{"compound": "Li4YNp3S8", "space_group": "R-3m", "method": "r2SCAN meta-GGA", "nearest neighbours (Li–S) [Å]": 2.75, "nearest neighbours (Y–S) [Å]": 2.75, "nearest neighbours (Np–S) [Å]": 2.79}
{"compound": "Cr12BP3", "space_group": "P1", "method": "r2SCAN meta-GGA", "nearest neighbours (Cr–B) [Å]": 2.18, "nearest neighbours (Cr–P) [Å]": 2.30}
{"compound": "BaMgAl", "space_group": "C2/m", "method": "r2SCAN meta-GGA", "nearest neighbours (Al–Al) [Å]": 2.73, "nearest neighbours (Mg–Al) [Å]": 2.85, "nearest neighbours (Ba–Al) [Å]": 3.58}
{"compound": "V4Rh2Pt3", "space_group": "C2/m", "method": "r2SCAN meta-GGA", "nearest neighbours (V–Rh) [Å]": 2.57, "nearest neighbours (V–Pt) [Å]": 2.66}
{"compound": "Y5PtZn4", "space_group": "P4/mmm", "method": "r2SCAN meta-GGA", "nearest neighbours (Y–Pt) [Å]": 3.02, "nearest neighbours (Y–Zn) [Å]": 3.05}
{"compound": "Mn2SnS4", "space_group": "Fd-3m", "method": "r2SCAN meta-GGA", "nearest neighbours (Sn–S) [Å]": 2.44, "nearest neighbours (Mn–S) [Å]": 2.55}
{"compound": "SrGdCuTeSe2", "space_group": "Cmcm", "method": "r²SCAN+rVV10", "nearest neighbours (Cu–Se) [Å]": 2.45, "nearest neighbours (Cu–Te) [Å]": 2.63, "nearest neighbours (Gd–Se) [Å]": 2.89, "nearest neighbours (Sr–Se) [Å]": 3.14}
{"compound": "CsRh5Te8", "space_group": "C2/m", "method": "r²SCAN+rVV10", "nearest neighbours (Rh–Te) [Å]": 2.62, "nearest neighbours (Cs–Te) [Å]": 3.76}
{"compound": "BaCaNi", "space_group": "P21/m", "method": "r²SCAN+rVV10", "nearest neighbours (Ni–Ni) [Å]": 2.41, "nearest neighbours (Ca–Ni) [Å]": 2.88, "nearest neighbours (Ba–Ni) [Å]": 3.13}
{"compound": "NOCl", "space_group": "P21/c", "method": "r²SCAN+rVV10", "nearest neighbours (N–O) [Å]": 1.11, "nearest neighbours (N–Cl) [Å]": 2.35}
{"compound": "Sc4RuGa3", "space_group": "P4/mmm", "method": "r2SCAN meta-GGA", "nearest neighbours (Sc–Ru) [Å]": 2.77, "nearest neighbours (Sc–Ga) [Å]": 2.87}
{"compound": "C34H22N2S6", "space_group": "P-1", "method": "r²SCAN+rVV10", "nearest neighbours (C–H) [Å]": 1.08, "nearest neighbours (C–N) [Å]": 1.36, "nearest neighbours (C–C) [Å]": 1.37, "nearest neighbours (C–S) [Å]": 1.64}
{"compound": "ScCoSb", "space_group": "P-62m", "method": "r2SCAN meta-GGA", "nearest neighbours (Co–Sb) [Å]": 2.61, "nearest neighbours (Sc–Sb) [Å]": 2.85}
{"compound": "Na3Ag3CdBr8", "space_group": "R-3m", "method": "r²SCAN+rVV10", "nearest neighbours (Cd–Br) [Å]": 2.80, "nearest neighbours (Ag–Br) [Å]": 2.88, "nearest neighbours (Na–Br) [Å]": 2.92}
{"compound": "Cr3CoP4", "space_group": "Pm", "method": "r2SCAN meta-GGA", "nearest neighbours (Cr–P) [Å]": 2.31, "nearest neighbours (Co–P) [Å]": 2.32}
{"compound": "Y(ClO4)3", "space_group": "P63/m", "method": "r2SCAN meta-GGA", "nearest neighbours (Cl–O) [Å]": 1.41, "nearest neighbours (Y–O) [Å]": 2.33}
{"compound": "C13H18N4O3", "space_group": "C2/c", "method": "r²SCAN+rVV10", "nearest neighbours (H–O) [Å]": 0.97, "nearest neighbours (H–N) [Å]": 1.02, "nearest neighbours (C–H) [Å]": 1.08, "nearest neighbours (C–O) [Å]": 1.25, "nearest neighbours (C–N) [Å]": 1.34, "nearest neighbours (C–C) [Å]": 1.39}
{"compound": "VOI2", "space_group": "Immm", "method": "r²SCAN+U+rVV10", "nearest neighbours (V–O) [Å]": 1.81, "nearest neighbours (V–I) [Å]": 2.78}
{"compound": "Zr2AgZn", "space_group": "P4mm", "method": "r2SCAN meta-GGA", "nearest neighbours (Ag–Zn) [Å]": 2.69, "nearest neighbours (Zr–Zn) [Å]": 2.98, "nearest neighbours (Zr–Ag) [Å]": 3.07}
{"compound": "Ac3SnN", "space_group": "Pm-3m", "method": "r²SCAN+rVV10", "nearest neighbours (Ac–N) [Å]": 2.65, "nearest neighbours (Ac–Sn) [Å]": 3.75}
{"compound": "PdSnS4", "space_group": "P2/m", "method": "r²SCAN+rVV10", "nearest neighbours (Pd–S) [Å]": 2.41, "nearest neighbours (Sn–S) [Å]": 2.55}
{"compound": "Zr3TaC2N2", "space_group": "R-3m", "method": "r2SCAN meta-GGA", "nearest neighbours (Ta–C) [Å]": 2.25, "nearest neighbours (Zr–N) [Å]": 2.28, "nearest neighbours (Zr–C) [Å]": 2.30}
{"compound": "Y4CuGe8", "space_group": "Pmm2", "method": "r2SCAN meta-GGA", "nearest neighbours (Cu–Ge) [Å]": 2.35, "nearest neighbours (Ge–Ge) [Å]": 2.49, "nearest neighbours (Y–Ge) [Å]": 2.97}
{"compound": "Ca2Mg3Ag2", "space_group": "C2/m", "method": "r2SCAN meta-GGA", "nearest neighbours (Mg–Ag) [Å]": 2.82, "nearest neighbours (Ca–Ag) [Å]": 3.10}